First-principles data

When CuScHfS4 [Imma] is calculated with r2SCAN meta-GGA, the C44 is 46.6 GPa, the C55 is 47.8 GPa and the C66 is 30.0 GPa.